{"formula": "gaseous OsOCl⁺", "case": "triplet, cation of: chlorooxoosmium", "xc": "PBE0-D3(BJ)//ωB97X-D3(BJ)", "remark": "the singlet is spin-contaminated, so the true gap may differ much; a ground state's spin is unsure", "electronic energy difference (singlet minus triplet) [eV]": 0.10}
{"formula": "amorphous indium gallium zinc oxide with an atomic ratio of In:Ga:Zn = 1:3:2", "case": "O atom (bonded to 1 Ga and 2 Zn; to 1 Ga and 3 Zn without the defect; 2.23 Å from the defect) at interstitial H (charge +1; as a hydroxyl; nearest metals Zn at 2.4 Å, Zn at 2.5 Å, In at 2.6 Å, Zn at 2.7 Å and Zn at 3.0 Å)", "xc": "HSE06 on r2SCAN geometries", "remark": "such values missed their lab check; a learned potential made the glass", "electric quadrupole coupling constant C_Q of the O-17 nucleus [MHz]": 2.79}
{"formula": "amorphous indium gallium zinc oxide with an atomic ratio of In:Ga:Zn = 4:2:3", "case": "Ga atom (bonded to 5 O; 3.45 Å from the defect) at an O vacancy holding two H (charge +2; as one H on metal and a hydroxyl; the missing O was bonded to 3 In; nearest metals In at 2.0 Å, In at 2.2 Å, In at 2.2 Å, Ga at 3.0 Å and Zn at 3.1 Å)", "xc": "HSE06 on r2SCAN geometries", "remark": "such values missed their lab check; a learned potential made the glass", "⁷¹Ga quadrupole coupling C_Q (eQV_zz/h) [MHz]": -9.0}
{"formula": "a-InGaO (In:Ga = 1:1)", "case": "In atom (bonded to 5 O; 3.39 Å from the defect) at an O vacancy holding one H (charge +1; as H on metal; the missing O was bonded to 2 In and 2 Ga; nearest metals In at 2.2 Å, Ga at 2.4 Å, Ga at 2.4 Å, In at 2.8 Å and Ga at 3.4 Å)", "xc": "HSE06 on r2SCAN geometries", "remark": "such values missed their lab check, which had only other elements; a learned potential made the glass", "C_Q (e²qQ/h) of ¹¹⁵In [MHz]": -178}
{"formula": "the reactant complex of the gas-phase abstraction TiF4 + H → TiF3 + HF", "case": "doublet", "xc": "r2SCAN-D4//ωB97X-D3(BJ)", "remark": "not checked against measurements", "298 K enthalpy referenced to the isolated reactants [kJ/mol]": -1.4}
{"formula": "Si-doped rutile TiO2 (1 Si replacing Ti in 8 formula units)", "case": "(110) film at -2% biaxial strain, space group C2/m, the ideal rutile cell's axes a ≤ b", "xc": "r2SCAN+rVV10", "remark": "this method missed its lab check; for one orientation of the dopants; r2SCAN+rVV10 missed a lab check of how strain shifts anatase's soft mode; undoped rutile TiO2 comes out much too soft", "soft-mode wavenumber along a [cm-1]": 81, "soft-mode frequency along the b axis [cm-1]": 81, "soft phonon frequency for polarization along c [cm-1]": 252, "soft-mode dielectric strength normalised to the sum over all polar phonons (E ∥ a)": 0.31, "fraction of the b-axis ionic permittivity due to the soft mode": 0.31, "soft-mode dielectric strength normalised to the sum over all polar phonons (E ∥ c)": 0.22}
{"formula": "Si_3≡Si• near SiO2 on Si0.75Ge0.25(001) strained to the Si lattice", "case": "0.8 Å into the Si0.75Ge0.25 from interface 2, total charge 0, reaction: Si• + H2O → Si-OH + H", "xc": "HISS", "remark": "one path at one site in one model; the bonds that change differ from those named; the released atom ends up bonded, not free; the reactants have a lower arrangement; not checked against measurements", "IS energy referenced to the separated reactants, neutral dangling bond and gas-phase H2O [eV]": 0.13}
{"formula": "slab model of the orthorhombic Pca21 ZrO2 (111) surface (free-standing, 5 cation layers)", "case": "polar axis c, with 1 × (O added as a peroxide) on each face per 46 Å² cell", "xc": "r2SCAN+rVV10", "remark": "not checked against measurements; it may have no barrier to the lower form; only metastable", "ratio of mid-film to bulk polar displacement along the bulk polar direction [%]": 72, "modulus of the in-plane polar displacement uIP (cations relative to anions, slab centre) [Å]": 0.210, "out-of-plane cation displacement relative to the anions at the slab centre (towards the positive face) [Å]": 0.063}
{"formula": "5-layer MoSe2 with AbA BcB AbA BcB AbA stacking", "case": "sites lettered from the bottom, anions in capitals", "xc": "optB86b-vdW", "remark": "not checked against measurements", "out-of-plane distance between the interfacial atomic planes of layers 1 and 2 from the bottom [Å]": 3.167, "out-of-plane distance between the interfacial atomic planes of layers 2 and 3 from the bottom [Å]": 3.169, "out-of-plane distance between the interfacial atomic planes of layers 3 and 4 from the bottom [Å]": 3.169, "out-of-plane distance between the interfacial atomic planes of layers 4 and 5 from the bottom [Å]": 3.167}
{"formula": "amorphous Ga2O3 (a-Ga2O3)", "case": "O atom (neighbours Ga at 1.90 Å (which has 5 O), Ga at 1.91 Å (5 O), Ga at 1.92 Å (4 O), Ga at 2.35 Å (6 O); 2.89 Å from the defect) at an O vacancy (charge +1; the missing O was bonded to 3 Ga; nearest metals Ga at 1.7 Å, Ga at 1.9 Å, Ga at 2.0 Å, Ga at 3.1 Å and Ga at 3.4 Å)", "xc": "HSE06 on r2SCAN geometries", "remark": "a learned potential made the glass; this form is never the stable one in HSE06", "l = 0 component of the spin population in the atom's PAW augmentation sphere [electrons]": 0.005, "p-orbital spin population in the atom's PAW sphere [electrons]": 0.047}
{"formula": "gas-phase dissociation ZnEt(OSiH3) → ZnEt + SiH3O", "xc": "PBE0-D3(BJ)//ωB97X-D3(BJ)", "remark": "not checked against measurements", "ΔE_diss(0 K) [eV]": 4.42}
{"formula": "the gas-phase dissociative ionization e⁻ + SiH3Me → SiH2Me⁺ + H + 2 e⁻", "xc": "r2SCAN-D4//ωB97X-D3(BJ)", "remark": "not checked against measurements", "thermodynamic energy threshold E_thr at 0 K [eV]": 11.25}
{"formula": "slab model of the orthorhombic Pca21 HfO2 (100) surface (free-standing, 4 cation layers)", "case": "polar axis c, in-plane lattice relaxed, with areas as cut, bare", "xc": "PBEsol on r2SCAN+rVV10 geometries", "remark": "not checked against measurements", "energy of the parent bulk crystal relative to the bulk monoclinic (P21/c) phase [meV per cation]": 60.0}
{"formula": "aqueous oxidation of the Si-Si bond of SiH(OH)-SiH2 in the ring SiH(OH)(SiH2)3 (a cluster model of amorphous silicon) by peracetic acid", "case": "3 further explicit waters, etchant at 1 mol/L, multistep oxidation", "xc": "ωB97M-V/SMD//B3LYP-D4", "remark": "this method missed its lab check", "activation free energy at 25 °C (largest rise from the reactants or any earlier minimum) [kJ/mol]": 72.1, "log10 of the Eyring rate constant per bond (s⁻¹) at 25 °C and 1 M etchant": 0.2, "Eyring log(k2/M⁻¹ s⁻¹) per bond at 25 °C and infinite dilution": 0.2}
{"formula": "gas-phase reaction CoF3 → CoF2 + F", "xc": "ωB97M(2)//PBE0-D3(BJ)", "bond dissociation enthalpy at 298 K [kJ/mol]": 282.0}
{"formula": "the gas-phase dissociative electron attachment e⁻ + YCp3 → YCp2⁻ + Cp", "xc": "ωB97M-V//ωB97X-D3(BJ)", "remark": "not checked against measurements; spin-contaminated", "thermodynamic energy threshold E_thr at 0 K [eV]": 3.86}